Calculated properties

Ga2AlAs3 [Imm2]
functional: r²SCAN
lowest zone-centre optic mode frequency (negative when imaginary): 82.67 cm-1

half-Heusler YNiBi, -3% biaxial strain in the (001) plane
functional: PET-OMAD-S (machine-learned potential)
lowest zone-centre optic mode frequency (negative when imaginary): 144.0 cm-1